Calculated properties

r2SCAN ΔSCF on r2SCAN+rVV10 geometries run on dehydrated a-SiO2 (strained, exposed Si sites, 1.4 free OH nm⁻²), C atom (bonded to O and 2 C; one of 2 alike) of intact adsorbed acetylacetone (enol), surface coverage 0.69 nm⁻² (remark: not checked against measurements; one small patch, and a learned potential made the glass; the surface is metastable, as it has a lower form; at best metastable, as a reacted form is lower; less sure, as electrons probably drifted into a level that the hole pulls down) finished: C 1s binding energy shift vs. gas-phase acetylacetone (reference C bonded to O and 2 C, bond lengths to non-H atoms 1.25, 1.43 and 1.50 Å) = 0.96 eV, final-state (screening) part of the C 1s shift (relative to C bonded to O and 2 C in gaseous Hacac, 1.25, 1.43 and 1.50 Å from its heavy neighbours) = -1.10 eV